Compound  System  Theory  Remark  Result
amorphous Si3N4 with 4.3 NH2 and 4.3 NH per nm²  reaction [C4H8O]* + Mo(PhEt)2 → [C4H8O]Mo(PhEt)* + PhEt (Mo(PhEt)2 = bis(ethylbenzene)molybdenum) at a full inhibitor layer of butanal (bound by butanal → C4H8O*; 0.9 per nm²), 1.16 nm² cell  rev-vdW-DF2//r2SCAN+rVV10  not checked against measurements; from a constrained structure, not a true saddle; its edge-sharing tetrahedra may be unusually reactive; one patch of a glass that a learned potential made; the slab has a lower form  apparent activation energy relative to the separated reactants 1.17 eV
bare Pt(111)  reaction Hf(OtBu)4 → Hf(OtBu)3* + OtBu* (Hf(OtBu)4 = tetrakis(tert-butoxo)hafnium), 1.67 nm² cell  RPBE//r2SCAN+rVV10  r2SCAN+rVV10 missed its lab check on barriers; its electronic state is in doubt; the saddle may be that of another motion  Ea from the adsorbed state 0.54 eV; apparent activation energy relative to the separated reactants 2.78 eV
reactant complex of the gas-phase reaction CH3C(O)OH + Si(NH2)4 → NH3 + Si(NH2)3(OC(O)(CH3))  singlet; second reactant: a molecular model of an amino group; surface modeled: silicon nitride  PW6B95-D3(BJ)//ωB97X-D3(BJ)  not checked against measurements  relative enthalpy at 298 K (vs. separated reactants) -42.9 kJ mol⁻¹
an O vacancy near the interface of Al2O3 on 4H-SiC(0001)  4.8 Å into the amorphous Al2O3 from interface 1, the Si face, (0001), of 4H-SiC against Al2O3, at a site bonded to 4 Al  HSE06 hybrid DFT  one site in one model; a lower structure may be missing; this method missed its lab check  (+2/0) charge transition level above the VBM of 4H-SiC 1.63 eV; +2/0 ionization level below the CBM of 4H-SiC 1.51 eV; E(+2/0) − EV, with EV of amorphous Al2O3 3.68 eV; CTL (+2/0) depth below the a-Al2O3 CBM 1.75 eV
the aqueous cleavage of the Si-Ge bond of SiH2(OH)-Ge(GeH3)3 (a cluster model of SiGe) by F⁻  3 further explicit waters, etchant at 1 mol/L, associative path  r2SCAN-D4/SMD//B3LYP-D4  this method missed its lab check; the change with temperature is unreliable; ωB97M-V's barriers for Ge and SiGe are far above those from measured etch rates  common logarithm of the transition-state theory (TST) rate per bond per second in 1 molar etchant at 80 °C 4.6
4H-polytype SiC(000-1) otherwise covered by H  reaction Al(CH3)3(g) → Al(CH3)2* + CH3* (dissociative adsorption) at two neighbouring top atoms (bare C and bare C), surface cell area 0.98 nm²  HSE06-D3(BJ)//r2SCAN+rVV10  not checked against measurements  E_rxn (product vs. separated reactants) -4.53 eV
pristine Mo(110)  reaction Mo(NtBu)2(NMe2)2 → Mo(NtBu)2(NMe2)* + NMe2* (Mo(NtBu)2(NMe2)2 = bis(tert-butylimido)bis(dimethylamido)molybdenum) at a full inhibitor layer of 3-hexyne (bound by hexyne → C6H9* + ½ H2; 3.3 per nm²), less one molecule per cell,, 1.54 nm² periodic slab, gas held at 10 Pa  transition-state theory on rev-vdW-DF2//r2SCAN+rVV10  not checked against measurements; from a constrained structure, not a true saddle; with estimated vibrations  Arrhenius activation energy for reaction from the adsorbed state (250 °C) 2.87 eV; common logarithm of the forward reaction rate coefficient (per second, from the adsorbed state) at 250 °C -19.1; log10 of the reaction probability at 250 °C -32.4
bcc Mo(110) / Ir2Si-terminated MnP-type IrSi(101) junction  listed bottom to top, 15:4 surface-cell match, strain ≤ 2.7%, close-packed rows parallel  r2SCAN meta-GGA  an idealized interface; a lower structure may exist  Bader charge per area on the lower Mo (positive = electron loss) 4.0 e/nm²; net Bader charge per unit area of the upper IrSi -4.0 e/nm²